Computed values

formula  symmetry  theory  result
Cs4AuI3  P4/mmm  r²SCAN+rVV10  D_calc 5.14 g/cc; E_hull (compound itself excluded from the hull) 16 meV atom⁻¹; cohesive energy Ec 2.81 eV/atom
Ag8InAl6MoF32  P-1  r2SCAN meta-GGA  formation energy per atom -2.76 eV/atom
BaMg3Ga2Ge2O10Cl2  P-1  DD-r²SCANH with spin-orbit coupling  DD-r2SCANH minimum direct gap minus fundamental gap 0.00 eV
TaMo3Au2  P21/m  r2SCAN meta-GGA  average volume per atom 16.6 Å³/atom
NaHg2AlO4  P42/mcm  HSE06 hybrid DFT  calculated band gap 3.42 eV
beta-WB  Cmcm  r2SCAN meta-GGA  net magnetization 0.00 μB per atom
Li4MoO5  I4  r²SCAN+U  formation energy per atom -2.22 eV/atom
Cs2MgSiS4  Fddd  HSE06 hybrid DFT  net magnetization 0.00 μB per atom